At the r2SCAN+rVV10 level, a free-standing (111) slab of polar orthorhombic (Pca21) ZrO2 with 6 cation layers (polar axis c, with 1 × (OH⁻ added on the positive face and H⁺ added on the negative face), doped with 2 N for O and 1 O vacancy per 46 Å² cell, dopants in the middle layers) (remark: not checked against measurements; the doped film is only metastable) shows a dissolution energy of N from NH3 with formation of H2O of 3.109 eV per N.
According to optB88-vdW on rev-vdW-DF2 geometries, an ordered monolayer of the phosphonic acid C7H9O3P (R-PO(OH)2 → RPO3H* + H*, R = benzyl, H* on a surface anion) on bare rutile TiO2(110) (3.49 molecules per nm², 2 per cell) (remark: this kind of calculation missed its lab check; sensitive to the slab's thickness; such changes were mostly too negative; protons moved, so the layer isn't quite the equation's product) has a coating-induced vacuum level shift without band bending of -1.50 eV.
At the DD-PBE0 on HSE06 geometries level, a Sc_Hf-Si_Hf pair in HfO2 (space group No. 29) (charge 0, spin 1/2, about C1 symmetry, nucleus: Hf with 7 O at 2.03 to 2.29 Å, 4.77 Å from the atom with the most spin) (remark: a lower, rearranged state exists; the electron may be partly the host's own; the isotropic part lacks core polarization) shows an isotropic component of the ¹⁷⁷Hf hyperfine tensor of 1.89 MHz and a ¹⁷⁷Hf anisotropic hyperfine parameter b (A∥ = a + 2b) of 0.33 MHz.
According to HSE06, an Al_Si-Si_N pair in β-Si3N4 (space group No. 176) (in its lowest form at each charge) (remark: the pair may not be bound; not checked against measurements) has a ΔE_form at ε_vol = -1.5% (hydrostatic), q = -2, E_F at VBM of 348 meV, a ΔE_form at ε_vol = +1.5% (hydrostatic), q = -2, E_F at VBM of -361 meV, a change in defect formation energy at -2% biaxial strain in the (001) plane for charge state -2, with the Fermi level at the VBM of 404 meV, a change in defect formation energy at +2% biaxial strain in the (001) plane for charge state -2, with the Fermi level at the VBM of -544 meV, a change in defect formation energy at -1% strain under uniaxial stress along [100] for charge state -2, most favorable orientation, Fermi level at the VBM of -37 meV and a change in defect formation energy at +1% strain under uniaxial stress along [100] for charge state -2, most favorable orientation, Fermi level at the VBM of -178 meV.
According to LC-ωPBE-D3(BJ)/SMD//B3LYP-D4, the aqueous cleavage of the Si-O bond of SiH(GeH3)2-OH (a cluster model of SiGe) by acid hydrolysis with H3O⁺ (3 further explicit waters, etchant at 1 mol/L, associative path) (remark: this method missed its lab check; a structure keeps a stray imaginary mode; probably too high, as the hydronium must stay beside the bond) has a G_rel of the product complex (25 °C, reference: infinitely separated reactants) of 27.8 kJ mol⁻¹.
According to r2SCAN on HSE06 geometries, B on Ga's site next to Ga on As's site in zinc-blende GaAs (space group F-43m) (charge -1, spin 1/2, about Cs symmetry, nucleus: Ga with 3 As at 2.46 to 2.52 Å and 1 Ga at 2.52 Å, 2.52 Å from the atom with the most spin, mean of 2 alike) (remark: the isotropic part lacks core polarization; in a test radical the isotropic part was over 25% off the all-electron value) has a gallium-69 contact hyperfine constant of 484 MHz and a dipolar hyperfine coupling T(⁶⁹Ga) (A∥ = A_iso + 2T) of 40.9 MHz.
At the HSE06 level, Si on Ga's site with added H near the interface of Al2O3 on Al0.25Ga0.75N(0001) (3.4 Å into the Al0.25Ga0.75N from interface 1, the Ga face, (0001), of Al0.25Ga0.75N against Al2O3) (remark: one site in one model; the passivant doesn't stay bonded at the defect; this method missed its lab check) shows an isotropic Ga-69 hyperfine coupling constant of the atom with the largest spin density, charge state +1 of 3088.3 MHz.
At the harmonic transition-state theory on RPBE//rev-vdW-DF2 level, the reaction CH3OH* → CH2OH* + H* on Mo(110) precovered with 1.7 C6H6 per nm² (1.75 nm² cell) shows a log10(k_1/s⁻¹), forward step, T = 200 °C of 4.3, a log10(k_1/s⁻¹), forward step, T = 300 °C of 5.7, a log10(k_1/s⁻¹), forward step, T = 400 °C of 6.6 and a log10 of the reverse rate coefficient in s⁻¹ per surface site at 300 °C, for unit coverages of the reacting species of 2.9.